Computed values

## CaSr₃Ba₃ (0001) surface (P6₃/m, hexagonal), 3.4 Å thick
DFT-r2SCAN results
average nearest-neighbor distance: 4.265 Å
height difference between the highest and lowest nuclei in the film: 0.000 Å
minimum atomic pair distance r_min: 4.255 Å

## CuZr₄Sc (P4/mmm, tetragonal)
DFT-r2SCAN results
a-axis lattice constant: 3.208 Å
length of lattice vector c: 12.52 Å
ρ: 6.099 g/cm³
average nearest-neighbor distance: 3.008 Å
minimum atomic pair distance r_min: 2.843 Å

## CoTeS₂ (R3̄m, rhombohedral)
DFT-r2SCAN results
density of states N(E) averaged over approximately E_F ± 0.4 eV: 0.396 states/eV per atom

## Cu₇Ag₃ (110) surface (P4/mmm, tetragonal), 8.0 Å thick
DFT-r2SCAN results
work function φ: 4.6 eV

## Pb₃Th₅ (P6₃/mcm, hexagonal), magnesium substitutional on lead, 1/12 substitution
DFT-r2SCAN results
ΔE_sub: 1.9 eV

## Ti₆C₂O (P4₂/mnm, tetragonal), boron substitutional on carbon, 12.5% B doping
DFT (LDA) results
density of states N(E) averaged over approximately E_F ± 0.4 eV: 0.615 states/eV per atom

## PdIrHfSc (110) surface (F4̄3m, cubic), 11.5 Å thick
DFT-HSE06 results
remark: doubtful: it includes the strain energy of another functional's geometry
surface formation energy: 1.5 J m-2

## Zr₂Si (I4/mmm, tetragonal)
DFT-r2SCAN results
density of states N(E) averaged over approximately E_F ± 0.2 eV: 0.571 states/eV per atom

## Pd3Au4Bi (I4/mmm), Pt substituting for Pd (next to 8 Au and 4 Pd), 1 in 15
r2SCAN+SOC results
remark: doubtful: it includes the strain energy of another functional's geometry
ΔE_sub: 0.4 eV

## chalcopyrite AlAgS₂, bismuth substitutional on silver, 1/8 substitution
DFT-r2SCAN results
a-axis lattice constant: 5.821 Å
length of lattice vector c: 10.24 Å
change in average atomic volume: 2.098 %

## PtCo₄Ti (F4̄3m, cubic), nickel substitutional on cobalt, 1/16 substitution
DFT-r2SCAN results
remark: doubtful
ΔE_sub: 0.0 eV

## L12 Ni₃Ge (311) surface, 5.3 Å thick
BEEF-vdW results
density of states N(E) averaged over approximately E_F ± 0.2 eV: 1.022 states/eV per atom